Calculated properties

We ran optB88-vdW//r2SCAN+rVV10 on the reaction [C4H7O2]* + Ru(tmm)(CO)3 → [C4H7O2]Ru(tmm)(CO)2* + CO (Ru(tmm)(CO)3 = tricarbonyl(trimethylenemethane)ruthenium) at a full inhibitor layer of butanoic acid (bound by nPrCOOH → C4H7O2* + ½ H2; 5.6 per nm²), less one molecule per cell, on bare TiN(100) (1.78 nm² cell) (remark: not checked against measurements; from a constrained structure, not a true saddle; its electronic state is in doubt) and found that its activation energy from the adsorbed state is 4.60 eV.
We ran transition-state theory on HSE06-D3(BJ)//r2SCAN+rVV10 on tetrakis(dimethylamido)hafnium adsorbed on a full inhibitor layer of CF3C2H4SH (bound by CF3C2H4SH + OH* → C3H4SF3* + H2O; 3.3 per nm²) on amorphous HfO2 surface bearing 6.7 OH groups per nm² (simulation cell cross-section 1.19 nm²) (remark: not checked against measurements; one patch of a glass that a learned potential made; with estimated vibrations) and found that its molecular desorption activation energy from the local Arrhenius slope at 250 °C is 0.70 eV, its log10 of the rate coefficient for molecular desorption in s⁻¹ at 150 °C is 10.7 and its log10 of the rate coefficient for molecular desorption in s⁻¹ at 250 °C is 12.4.
When H2 adsorbed on a full inhibitor layer of aniline (bound by aniline → C6H6N* + H*; 1.4 per nm²) on dried a-SiO2 substrate with strained Si exposed at the surface and free OH at 1.4 groups/nm² (simulation cell cross-section 1.45 nm²) is calculated with HSE06-D3(BJ)//r2SCAN+rVV10 (remark: r2SCAN+rVV10 missed its lab check on layers' densities and losses; one patch of a glass that a learned potential made; the slab has a lower form), the molecular adsorption energy (negative if bound) is -0.09 eV.
We ran transition-state theory on optB88-vdW//r2SCAN+rVV10 on the reaction C4H10N* + H2 → BuNH2 + H* at a full inhibitor layer of butylamine (bound by BuNH2 → C4H10N* + ½ H2; 2.5 per nm²) on bare Ru(0001) (1.57 nm² cell, gas at 10 Pa) (remark: r2SCAN+rVV10 missed its lab check on layers' densities and losses; a lower path may exist) and found that its log10(k_rev/s⁻¹) at 250 °C is 1.2 and its log10 of the reactive sticking coefficient at 250 °C is -4.9.